Calculated properties

compound  method  remark  Sc coordination number distribution, CN = 4 [%]  Sc coordination number distribution, CN = 5 [%]  Sc coordination number distribution, CN = 6 [%]  Sc coordination number distribution, CN = 7 [%]
amorphous In-Sc oxide (In:Sc = 5:1)  r2SCAN meta-GGA  a learned potential made the glass; not checked against measurements  2  27  67  5